Computed values

- polar orthorhombic HfO$_2$ (Pca2$_1$, no. 29), ($\mathrm{Y_{Hf}}$ + $\mathrm{H_{i}}$) complex: hybrid DFT (HSE06) binding energy of the complex for E$_F$ at midgap (positive means attraction) 0.26 eV, binding energy of the complex for E$_F$ at the CBM (positive means attraction) 0.22 eV, binding energy of the complex for neutral pair from neutral constituents (positive means attraction) 5.16 eV